compound, case, method, Sn-F distance at the transition state (a bond that the reaction forms) [Å], Si-H distance at the transition state (a bond that the reaction forms) [Å], scissile F–H bond length in the transition structure [Å], scissile Sn–Si bond length in the transition structure [Å], transition-state imaginary frequency ν‡ (lower limit) [cm⁻¹]
silicon (100) surface in the 2×1 reconstruction with one fluorine atom at each end of every dimer, "etch step (*Si)2(*SiF)SnF + HF(g) → (*Si)2SnF2 + *SiHF (HF breaking the Sn-Si dimer bond; Sn in place of the reacting Si atom), simulation cell of 1.18 nm²", r²SCAN+rVV10, 2.19, 2.04, 1.06, 3.23, 287